* ordered FeGa0.2Al0.8 (P4/mmm): HISS near-Fermi-level density of states (DOS, window half-width ≈ 0.2 eV) 0.273 states/eV per atom, spin polarisation of the electronic states near the Fermi level -32.32 %, maximum local spin moment 2.508 Bohr magnetons
* (001)-oriented Au2Sr4N surface (I4/mmm), 15.7 Å thin film: HISS (remark: doubtful) near-Fermi-level density of states (DOS, window half-width ≈ 0.2 eV) 0.441 states/eV per atom
* (001)-oriented Rh3V2 surface (Immm), 13.7 Å thin film: HSEsol near-Fermi-level density of states (DOS, window half-width ≈ 0.2 eV) 0.676 states/eV per atom
* YZrZn2, (110) film, about 7 Å thick (on the ordered crystal's own axes), with La for the outermost Y: WC near-Fermi-level density of states (DOS, window half-width ≈ 0.2 eV) 1.130 states/eV per atom
* (010)-oriented Ru6TiSi5 surface (Cmmm), 18.7 Å thin film: GGA-PBEsol near-Fermi-level density of states (DOS, window half-width ≈ 0.2 eV) 0.287 states/eV per atom
* (010)-oriented NiIrY2 surface (P2_1/m), 8.1 Å thin film: r²SCAN near-Fermi-level density of states (DOS, window half-width ≈ 0.2 eV) 0.619 states/eV per atom
* (10-10)-oriented Rh3Ru surface (P6_3/mmc), 9.3 Å thin film: HISS (remark: doubtful) near-Fermi-level density of states (DOS, window half-width ≈ 0.2 eV) 0.995 states/eV per atom
* (010)-oriented Ga3PtSc2YGe2 surface (Amm2), 17.8 Å thin film: HSE near-Fermi-level density of states (DOS, window half-width ≈ 0.2 eV) 0.250 states/eV per atom
* Pd5Mo (Cmmm): HSE near-Fermi-level density of states (DOS, window half-width ≈ 0.2 eV) 0.554 states/eV per atom
* Pd2AsTe, (11-20) thin film, about 8 Å thick, with sulfur in place of the outermost tellurium: DFT-LDA (remark: doubtful) near-Fermi-level density of states (DOS, window half-width ≈ 0.2 eV) 0.467 states/eV per atom
* (001)-oriented RhMg2Ca8 surface (C2/m), 13.4 Å thin film: GGA-PBEsol near-Fermi-level density of states (DOS, window half-width ≈ 0.2 eV) 0.983 states/eV per atom
* Ca2Pd3, (110) film, about 9 Å thick: GGA-PBEsol near-Fermi-level density of states (DOS, window half-width ≈ 0.2 eV) 0.471 states/eV per atom
* (110)-oriented AuPt2Hf surface (P4/mmm), 9.7 Å thin film: HSE near-Fermi-level density of states (DOS, window half-width ≈ 0.2 eV) 0.327 states/eV per atom
* (110)-oriented NbZr3HfN5 surface (I4mm), 6.8 Å thin film: optPBE-vdW (remark: doubtful: the cells may differ in a second way, such as a distortion that only some of them made, so their differences needn't come from the stated change) near-Fermi-level density of states (DOS, window half-width ≈ 0.2 eV) 0.391 states/eV per atom
* AlIr2Mo (P4/mmm): MS-PBEl near-Fermi-level density of states (DOS, window half-width ≈ 0.2 eV) 0.269 states/eV per atom, Fermi-surface average of vF 7.465 10⁵ m/s
* IrSrBN (P4/nmm): rMS-RPBEl near-Fermi-level density of states (DOS, window half-width ≈ 0.2 eV) 0.427 states/eV per atom
* (001)-oriented InSc2N surface (Cmcm), 9.0 Å thin film: r²SCAN near-Fermi-level density of states (DOS, window half-width ≈ 0.2 eV) 0.528 states/eV per atom
* (10-10)-oriented Fe3CrSb4 surface (P-3m1), 10.2 Å thin film: HSEsol near-Fermi-level density of states (DOS, window half-width ≈ 0.2 eV) 0.324 states/eV per atom, spin polarisation of the electronic states near the Fermi level 22.99 %, maximum local spin moment 3.633 Bohr magnetons
* (100)-oriented Co5Ta surface (Cmmm), 5.3 Å thin film: r²SCAN near-Fermi-level density of states (DOS, window half-width ≈ 0.2 eV) 0.765 states/eV per atom, spin polarisation of the electronic states near the Fermi level -29.90 %, maximum local spin moment 1.981 Bohr magnetons
* NbSiSe (P4/nmm): r²SCAN+D3(BJ) near-Fermi-level density of states (DOS, window half-width ≈ 0.2 eV) 0.386 states/eV per atom
* (110)-oriented FeLuNO surface (P4/mmm), 6.9 Å thin film: TM near-Fermi-level density of states (DOS, window half-width ≈ 0.2 eV) 0.532 states/eV per atom, spin polarisation of the electronic states near the Fermi level -79.08 %, maximum local spin moment 3.456 Bohr magnetons
* Zn5Co2La, (010) thin film, thickness: approx. 7 Å, indexing: ordered cell, substitution: Cd for outermost Zn: HSEsol near-Fermi-level density of states (DOS, window half-width ≈ 0.2 eV) 0.452 states/eV per atom
* (100)-oriented InCuHf2 surface (I4/mmm), 8.8 Å thin film: GGA-PBEsol near-Fermi-level density of states (DOS, window half-width ≈ 0.2 eV) 0.875 states/eV per atom
* (11-20)-oriented Pd2Co5Fe surface (P3m1), 5.1 Å thin film: HSE12 (remark: doubtful: the cells may be in different spin or electronic states, so their differences needn't come from the stated change) near-Fermi-level density of states (DOS, window half-width ≈ 0.2 eV) 0.095 states/eV per atom, spin polarisation of the electronic states near the Fermi level 83.66 %, maximum local spin moment 3.397 Bohr magnetons